First-principles data

Calculations on ZrCoZn (Cmcm, no. 63) with r2SCAN meta-GGA yield an energy of formation of -0.31 eV/atom.
As measured, unstrained Mn3Ge (phase not stated) has a band gap of 0 eV (a metal, no gap). With r2SCAN-L, we obtain for D019 Mn₃Ge (biaxially strained by +0.8% in the (0001) plane) a calculated band gap of 0.00 eV.
With HSE06 hybrid DFT, we obtain for Ti₂NiGa (P4/mmm, no. 123) a lowest optical phonon at the zone centre (negative if imaginary) of 121.7 cm⁻¹.
With PET-OMAD-S (machine-learned potential), we obtain for ordered Cd₀.₂₅Zn₀.₇₅O (P-43m, no. 215) a volume of 12.8 Å³/atom.
Calculations on Pt₄Cu (I4/mmm, no. 139) with HSE06 hybrid DFT yield a density of states within about 0.2 eV of the Fermi level of 0.980 states/eV per atom.
With r2SCAN+D3(BJ), we obtain for Sc₆S₂Se₂Te₅ (C2/m, no. 12) a density of 4.616 g/cm³, a mean distance to the nearest neighbour of 2.684 Å, a lattice constant a of 20.56 Å, a lattice constant b of 3.961 Å, a lattice constant c of 10.31 Å and a β of the conventional cell of 104.5 °.
With rev-vdW-DF2, we obtain for Sr₂Ag₃In (Cm, no. 8) (pressure: 3 GPa) a volume of 25.1 Å³/atom.
With HSE06 hybrid DFT, we obtain for RuGe₂ (I4/mcm, no. 140) an elastic constant C33 of 325.7 GPa, an elastic constant C44 of 85.30 GPa, a highest zone-centre vibration of the computed cell of 293.4 cm⁻¹, a Poisson's ratio (Hill average) of 0.293, a longitudinal speed of sound in a polycrystal of 5.743 km/s and a transverse speed of sound in a polycrystal of 3.107 km/s.
Calculations on K4CuP2S8 (P-1) with MACE-MPA-0+D3(BJ) (machine-learned potential) yield an energy of formation of -0.91 eV/atom.
Calculations on NaBaLaBr₆ (P3, no. 143) with MACE-MPA-0 (machine-learned potential) yield a volume of 31.3 Å³/atom.
With rev-vdW-DF2, we obtain for sodium lutetium sulfide (R-3m, no. 166) (biaxially strained by +1.5% in the (0001) plane) an energy relative to the unstrained cell of 3.872 meV/atom and a mean in-plane stress, positive in tension of 1.884 GPa.
With r2SCAN meta-GGA, we obtain for Si₃C (C2/m, no. 12) (remark: without LO-TO splitting) a top optical phonon of 680 cm-1.